First-principles data

cluster of 4 tungsten atoms on a silanized, (101)-oriented α-cristobalite SiO₂ substrate with 2.4 trimethylsilyloxy and 2.4 OH groups per square nanometre by r2SCAN+rVV10 (remark: this method missed its lab check; reactions weren't searched for, so a lower one may exist) → ΔE (surface-bond-breaking vs lowest-energy intact configuration) -3.52 eV
surface-hydroxylated m-HfO₂(1̄11) (2.3 OH_t and 2.3 OH_br per nm²), surface O atom (bonded to H and Hf, and to In of the adsorbate; 0.1 Å above the adsorbate-free surface's top heavy atom) beside the adsorbed product of the step O-H* + InMe3 → O-InMe2* + CH4, surface coverage 0.76 nm⁻² by PBEsol ΔSCF on r2SCAN+rVV10 geometries (remark: its lab check passed, but had no case like this; the product may have lower forms) → binding energy Eb of the oxygen 1s level with respect to the vacuum level of the surface without adsorbates (calibrated to one measured line) 536.58 eV, O 1s relative binding energy (substrate line set to zero) 1.24 eV
alpha-Al2O3 [R-3c], Ga on Al's site next to Ga on Al's site, charge 0 by r²SCAN (remark: such values missed their lab check, which had only other elements) → initial-state chemical shift of the Al 2p binding energy with respect to the defect-free host, averaged over 5 atoms located 2.9 Å from the center of the defect -0.03 eV